First-principles data

[r²SCAN] Y7Ga16Sb (Cm, no. 8), (111) face: surface energy γ = 0.9 J/m2
[r²SCAN] HfVO3 (R-3), (01-15) surface: surface energy γ = 1.5 J/m2
[GGA-PBEsol] Pt4Ge2SiB (P2_1, no. 4), (001) face: surface energy γ = 1.2 J/m2
[r²SCAN] NiSn (C2/m, no. 12), (20-1) face, spin polarization neglected: surface energy γ = 1.2 J/m2
[r²SCAN] Li4Sc3Zr7Ir8Cu3Sn6Sb4 (Pm, no. 6), (010) face (remark: may be polar): surface energy γ = 1.6 J/m2
[r²SCAN] LaOs2GeSi (I4mm, no. 107), (001) face: surface energy γ = 1.3 J/m2
[r²SCAN+rVV10] Mg5Bi2Se2 (I-42d, no. 122), (103) face: surface energy γ = 0.6 J/m2
[r²SCAN] Nd2Ni2In (P4/mbm, no. 127), (301) face, spin polarization neglected: surface energy γ = 1.1 J/m2
[r²SCAN] AgAu2Sc2InO6 (C2/m), (13-1) surface: surface energy γ = 0.8 J/m2
[r²SCAN+rVV10] Cs3Ag2H4Br4F5 (P-42m, no. 111), (101) face: surface energy γ = 0.2 J/m2
[r²SCAN] Mg2PtIn (P6_3/mmc, no. 194), (11-20) face: surface energy γ = 1.1 J/m2
[r²SCAN+rVV10] Ba7Bi2Te4 (P1, no. 1), (-212) face: surface energy γ = 0.5 J/m2
[r²SCAN+rVV10] Lu4Pd3 (I4/mmm, no. 139), (110) face: surface energy γ = 1.4 J/m2
[r²SCAN+rVV10] AgHg2InS4 (Cm, no. 8), (11-1) face: surface energy γ = 0.4 J/m2
[r²SCAN+rVV10] ZnInAsTe (Cc, no. 9), (221) face: surface energy γ = 0.6 J/m2
[r²SCAN+D4] Hf4TiPo2 (I4/mmm), (001) surface: surface energy γ = 0.2 J/m2
[r²SCAN+rVV10] Mo2SiSe2S4 (Cmm2), (010) surface: surface energy γ = 0.1 J/m2
[r²SCAN] Nb35WN18 (Cm, no. 8), (110) face: surface energy γ = 3.1 J/m2
[r²SCAN+rVV10] CsTl3F4 (Pm, no. 6), (201) face (remark: perhaps lowered by a distortion): surface energy γ = 0.3 J/m2
[r²SCAN] ZrRhAs (Pnma, no. 62), (101) face: surface energy γ = 1.8 J/m2
[r²SCAN] KMoO3 (Cmmm, no. 65), (201) face (remark: perhaps lowered by a distortion): surface energy γ = 0.4 J/m2
[r²SCAN+rVV10] Pt2Cu (P-3m1, no. 164), (0001) face: surface energy γ = 1.5 J/m2
[r²SCAN] BaSrF4 (P4/mmm, no. 123), (201) face: surface energy γ = 0.5 J/m2
[r²SCAN] HfTa2Ga4 (I4/mmm), (101) surface: surface energy γ = 1.6 J/m2